{"compound": "bilayer of α-In2Se3-type In2Te3 (fourfold side down) on α-In2Se3-type In2Te3 (fourfold side up) with its upper layer shifted 5/6 of the cell's long diagonal from AcBbA AcCbA stacking", "system": "sites lettered from the bottom, anions in capitals, AcBbA BaAcB is at 1/3", "method": "r2SCAN+rVV10", "remark": "not checked against measurements", "energy relative to AcBbA BaAcB stacking [meV per unit cell]": 55.25, "spacing of the atomic planes bounding the van der Waals gap [Å]": 3.679}